Computed values

According to hybrid DFT (HSE06), rhombohedral Sr₂AlTa₃O₁₁ (R3̄c) has a theoretical VBM–CBM gap of 5.5 eV.

At the hybrid DFT (HSE06) level, LaAgO2 (R-3m) shows a theoretical VBM–CBM gap of 4.2 eV.